acid hydrolysis of the Si–N bond in the silicon nitride cluster model Si(NH₂)F₂-N(SiH₃)₂ by H₃O⁺ in aqueous solution, 3 further explicit waters, etchant at 1 mol/L, associative path by r2SCAN-D4/SMD//B3LYP-D4 (remark: this method missed its lab check; the change with temperature is unreliable; ωB97M-V's Si-N barriers are far below those from measured etch rates) => log10 of the Eyring rate per bond in s⁻¹ (80 °C, 1 mol/L of etchant) 5.8, log10 of the Eyring rate per bond in s⁻¹ (160 °C, 1 mol/L of etchant) 5.3
gaseous MoH2F4, name: tetrafluorodihydridomolybdenum by r2SCAN-D4//ωB97X-D3(BJ) (remark: not checked against measurements) => vertical ionization energy 11.48 eV, adiabatic ionization energy (the cation is rearranged) 8.50 eV, vertical electron affinity 2.42 eV, adiabatic electron affinity 3.03 eV, anion vertical detachment energy 3.51 eV
surface reaction Al(N(CH₃)₃)_ads → Al_ads + N(CH₃)₃_ads on Al/Sc-terminated Al₃Sc(111) by optB88-vdW//rev-vdW-DF2 (remark: this method puts whole depositions too far uphill) => reaction energy (each species adsorbed separately) 0.01 eV
gas-phase electron-impact dissociative ionization Ru(C₆H₆) + e⁻ → C₆H₆⁺ + Ru + 2e⁻ by PBE0-D3(BJ)//ωB97X-D3(BJ) (remark: not checked against measurements; an atom's spin-orbit lowering may be too small) => thermochemical threshold energy at 0 K 10.83 eV
AlN with dual cation substitution by Mg (25%) and Ta (12.5%) in the layered-hexagonal (h-BN-type) phase, layers held planar, clamped to the wurtzite phase's (0001) plane at 0% biaxial strain, one quasi-random Al30Mg12Ta6N48 cell by HSE06 on r2SCAN+rVV10 geometries (remark: this method missed its lab check) => computed band gap (counting any defect levels) 1.59 eV
Si dangling bond (backed by two Ge and one Si) with added Cl near the interface of HfO2/SiO2 on Si0.75Ge0.25(001) strained to Si, 0.6 Å into the Si0.75Ge0.25 from interface 4, the lower (001) face of Si0.75Ge0.25 against SiO2 by HISS (remark: one site in one model; the site was built around H, so may be tight; a lower structure may be missing; not checked against measurements) => passivation reaction energy (negative if exothermic) exchanging atoms with Cl2 molecules (Fermi level at mid-gap of Si0.75Ge0.25) -1.88 eV, passivation reaction energy (negative if exothermic) from HCl, releasing 1/2 H2 (Fermi level at mid-gap of Si0.75Ge0.25) -0.86 eV
Al(acac)(CH3)2 adsorbed on Al-terminated RuAl(100), acac: acetylacetonate by detailed balance with unit sticking on rev-vdW-DF2 (remark: this method missed its lab check on binding energies) => log10 of the desorption rate constant in s⁻¹ (200 °C) -7.6, log10 of the desorption rate constant in s⁻¹ (300 °C) -2.7, log10 of the desorption rate constant in s⁻¹ (400 °C) 0.7
zirconium trialuminide in No. 139, Mg substitutional on Al, the 4c Al site, D023 structure by PBEsol + defect scattering theory (remark: not checked against measurements) => residual resistivity in the dilute limit (averaged over directions) 2.64 μΩ cm per at.%
gas-phase reaction Ru(tfac)3 → Ru(tfac)2 + tfac, tfac: trifluoroacetylacetonato by a collision-limit estimate on ωB97M-V//PBE0-D3(BJ) (remark: not checked against measurements) => log10 of an upper bound on the high-pressure rate constant in s⁻¹ (200 °C) -14.1, log10 of an upper bound on the high-pressure rate constant in s⁻¹ (300 °C) -7.8, log10 of an upper bound on the high-pressure rate constant in s⁻¹ (400 °C) -3.4
Al(C₂H₅)₃(ads) on (Al,Ni)-terminated NiAl(110) with CO(ads) already present at 4.3 nm⁻², 0.94 nm² cell by RPBE//rev-vdW-DF2 (remark: the same calculation in rev-vdW-DF2 missed its lab check on clean surfaces; it may split as it lands) => adsorption energy (negative if bound) 0.80 eV, change in adsorption energy from the clean surface (positive if weaker) 0.64 eV
aqueous-phase Al–N bond scission by HF + H₃O⁺ in the AlN model cluster Al(OH)₂(H₂O)-NHAl(OH)₂(H₂O), 3 further explicit waters, etchant at 1 mol/L, its parts already together, a path on which the metal first binds the new group by ωB97M-V/SMD//B3LYP-D4 (remark: this method missed its lab check; includes the metal's uptake of water; the metal may hold too few waters; forms with a further bridge, which can be much lower, were left out) => Gibbs energy of the reactant complex relative to the separated reactants (25 °C) -76.2 kJ/mol, Gibbs energy of the first transition state relative to the separated reactants (Al-F forms and H transfer, 25 °C) -16.8 kJ/mol, Gibbs energy of the intermediate relative to the separated reactants (with the bond whole and a new group other than water on the metal, 25 °C) -107.3 kJ/mol, Gibbs energy of the second transition state relative to the separated reactants (Al-N breaks and H transfer, 25 °C) -30.3 kJ/mol, Gibbs energy of the product complex relative to the separated reactants (25 °C) -127.8 kJ/mol
GaN, layered hexagonal, buckling suppressed by constraint, Y dopant on 33.3% of cation sites, clamped to the wurtzite phase's (0001) plane at -1% biaxial strain, one quasi-random Ga32Y16N48 cell by HSE06 on r2SCAN+rVV10 geometries (remark: not checked against measurements) => highest filled level relative to the wurtzite film's (aligned at the anions) 0.43 eV, lowest empty level relative to the wurtzite film's (aligned at the anions) 0.00 eV